Q: What does r2SCAN meta-GGA give for the v<sub>Nb</sub><sup>0</sup> defect (site 1 of 2) in Ti<sub>3</sub>Nb<sub>2</sub>Ru<sub>6</sub>Al (Pmm2) (24 atoms/cell) (remark: doubtful: the average over energy may be far from the value at the Fermi level itself, and can even change the other way)?
A: The average DOS within approximately ±0.4 eV of the Fermi level is 0.356 states/eV per atom.

Q: What does HSE06 hybrid DFT give for a (110) surface slab of Au<sub>2</sub>AgZn (~10 Å thick, outermost Ag replaced by Cu) (remark: doubtful)?
A: The WF is 4.51 eV.

Q: What does DFT (PBEsol) give for Y<sub>2</sub>FeC<sub>2</sub> (C2/m)?
A: The bulk modulus K is 117 GPa.

Q: What does MS0 give for the (110) NaLi<sub>2</sub>Sb surface (Fm-3m) (film thickness 16.7 Å)?
A: The CBM depth below vacuum is 2.59 eV.

Q: What does OFR2 give for the Mn<sub>Ir</sub><sup>0</sup> defect in MnIrPt<sub>2</sub> (P4/mmm) (32 atoms/cell)?
A: The average DOS within approximately ±0.4 eV of the Fermi level is 0.835 states/eV per atom, the spin polarisation near the Fermi level is 3.04 % and the largest single-site spin moment (m<sub>max</sub>) is 3.783 μB.

Q: What does HLE16 give for the F<sub>i</sub><sup>0</sup> defect in Y<sub>2</sub>SiMoO<sub>8</sub> (C2) (24 atoms/cell)?
A: The net magnetic moment of the simulation cell (spin only) is 1 μB and the largest single-site spin moment (m<sub>max</sub>) is 0.333 μB.

Task: estimate the r2SCAN meta-GGA result for the Ga<sub>Bi</sub><sup>0</sup> defect in Ga<sub>2</sub>BiSbO<sub>8</sub> (Cmmm) (48-atom supercell, elemental reference states) (remark: doubtful).
Answer: ΔE<sub>f</sub> 0.40 eV

Q: What does r2SCAN meta-GGA give for the (100) MgYAl<sub>4</sub> surface (Immm) (film thickness 11.2 Å)?
A: The WF is 4.09 eV.

Q: What does r2SCAN meta-GGA give for a neutral La interstitial in LaPtAlSi2 (I4mm) (45-atom cell)?
A: The maximum displacement of a host atom from its unrelaxed position is 2.464 Å.

Q: What does HSE12 give for the (010) BaPt<sub>2</sub>GeBi surface (P2<sub>1</sub>/m) (film thickness 9.3 Å)?
A: The WF is 3.48 eV.

Q: What does MS1 give for the Ge<sub>C</sub> defect in LuB<sub>2</sub>C (Pbam) (1 out of 8) (remark: doubtful: it includes the strain energy of another functional's geometry)?
A: The substitutional energy is 3.58 eV.

Task: estimate the r2SCAN meta-GGA result for a neutral Rb interstitial in Rb2LiCdF6 (Fm-3m) (40-atom cell, from the pure elements).
Answer: ΔE<sub>f</sub> -1.70 eV

Q: What does DFT (PBEsol) give for U<sub>2</sub>SbN<sub>2</sub> (I4/mmm)?
A: The average DOS within approximately ±0.4 eV of the Fermi level is 1.580 states/eV per atom, the spin polarisation near the Fermi level is 83.15 % and the largest single-site spin moment (m<sub>max</sub>) is 1.167 μB.

Task: estimate the DFT (PBEsol) result for Ba2Sr2PBr5 (Immm).
Answer: directionally averaged hole effective mass (harmonic mean) 0.834 m_0

Task: estimate the MACE-MPA-0 (machine-learned potential) result for the (001) Mg<sub>6</sub>Ga<sub>5</sub>Al surface (Immm) (film thickness 19.2 Å).
Answer: specific surface energy 0.59 J/m^2

Q: What does SG4 give for the (0001) surface of Ir (R-3m) (13.3 Å film) (remark: doubtful: it includes the strain energy of another functional's geometry)?
A: The specific surface energy is 2.63 J/m^2.

Q: What does PET-OMAD-S (machine-learned potential) give for Nb<sub>2</sub>Ru<sub>3</sub>In (P4/mmm)?
A: The lowest optical phonon frequency at Γ (imaginary shown as negative) is 90.32 cm-1.

Q: What does DFT (PBEsol) give for the Rh<sub>Cu</sub><sup>0</sup> defect in Rh<sub>3</sub>Cu (P-6m2) (Cu-rich limit, 36-atom supercell)?
A: The ΔE<sub>f</sub> is -0.06 eV.

Q: What does DFT (PBEsol) give for the (11-20) Zn<sub>3</sub>S<sub>2</sub>Se surface (P3m1) (film thickness 7.7 Å)?
A: The ionisation energy is 5.92 eV.

Q: What does r2SCAN meta-GGA give for ordered Mg<sub>0.25</sub>Cd<sub>0.25</sub>Zn<sub>0.5</sub>Te<sub>0.375</sub>Se<sub>0.625</sub> (Pm)?
A: The m<sub>e</sub>* is 0.13 m_0.

Task: estimate the EV93 result for the (11-20) NiCu<sub>4</sub>Al<sub>2</sub> surface (R3m) (film thickness 5.3 Å).
Answer: average DOS within approximately ±0.2 eV of the Fermi level 0.533 states/eV per atom

Q: What does HSE06+D3(BJ) give for Si substituting for As in SbAsTe3 (Pnma) (1 in 8) (remark: doubtful)?
A: The calculated width of the largest electronic gap close to E<sub>F</sub> is 0.286 eV.

Task: estimate the r2SCAN-L result for the S<sub>Se</sub><sup>0</sup> defect (site 3 of 3) in ordered GaSe<sub>0.375</sub>S<sub>0.625</sub> (P3m1) (48-atom supercell, elemental reference states) (remark: doubtful: it includes the strain energy of another functional's geometry).
Answer: ΔE<sub>f</sub> -0.32 eV

Task: estimate the r2SCAN meta-GGA result for the (11-20) Zr<sub>2</sub>InN surface (R-3m) (film thickness 4.9 Å).
Answer: specific surface energy 1.64 J/m^2